DFT results

Calculations on interstitial Zr diffusion in wurtzite gallium(III) nitride (net charge +4) with HSE (remark: In r2SCAN a form with the displaced host atom further from the guest, or the host further rearranged, lies up to 0.2 eV below the lowest compact form) yield a migration energy in the (0 0 1) plane of 1.50 eV.

Calculations on Ti migration by the interstitial mechanism in Ge (diamond-cubic, charge +1, unpaired electrons: 3) with RPA+ on HSE06's orbitals (remark: The program warned of gap_may_close) yield an energy barrier for migration in three dimensions of 1.25 eV.

With CCSD(T) embedded in RPA+, we obtain for Cr migration by the interstitial mechanism in BAs (zinc-blende, charge 0) (remark: At the highest saddle the closed shell isn't the lowest electronic state; If the spin changes on the way, to 4 unpaired electrons, the barrier in r2SCAN could be as low as 1.86 eV; If the spin changes on the way, to 4 unpaired electrons, the barrier in HSE06 could be as low as 1.51 eV; If the spin changes on the way, to 2 unpaired electrons, the barrier in r2SCAN in the smaller cell could be as low as 2.58 eV; HSE06's own value at that k-point differs by 0.35 eV from that with the cell's usual sampling, so the defect's levels disperse or its state differs; The region's orbitals weren't clearly set apart from the rest in both structures, so the two regions may not be alike; The program warned of embedding_open_shell_cut; this method missed its lab check) an energy barrier for migration in three dimensions of 3.44 eV.

With CCSD(T) embedded in RPA+, we obtain for interstitial Al diffusion in bixbyite yttrium(III) oxide (triply positive) (remark: this method missed its lab check) an energy barrier for migration in three dimensions of 1.88 eV.

With r2SCAN on a learned potential's paths, we obtain for F migration by the vacancy mechanism in MgF2 in I41/amd (charge: -1, path: the easiest) a migration barrier of 0.19 eV.

With RPA+ on r2SCAN's orbitals, we obtain for interstitial Ca diffusion in rutile titania (doubly positive) (remark: The test that the top is a first-order saddle didn't settle; this method missed its lab check) an Em along [0 0 1] of 1.33 eV.

Calculations on Al migration by the interstitial mechanism in SiC (4H, charge +1) with RPA+ on r2SCAN's orbitals (remark: this method missed its lab check) yield a diffusion barrier in the (0 0 1) plane of 1.28 eV.

With HSE, we obtain for interstitial Zr diffusion in fluorite-type calcium fluoride (doubly positive, unpaired electrons: 2) (remark: r2SCAN's barrier changed by -0.58 eV from the smaller supercell to the larger, so it may not be converged in the cell's size; The lowest form's or the saddle's largest moves, in the smaller cell and then in HSE06, add up to over 0.8 Å, so HSE06's value is less sure) a 3D migration energy barrier Em of 3.18 eV.